In4Te2SeS (space group P3m1) (+1.5% biaxial strain in the (0001) plane) was studied in PBE+D3(BJ), where its relative change in the (0001) interplanar spacing equals -1.217 %.

Within PBEsol, rhombohedral FeIr3Sn4 (space group R3) (biaxially strained by +0.8% in the (0001) plane) (remark: not the ground state) is found to have a relative change in the (0001) interplanar spacing of -1.278 %.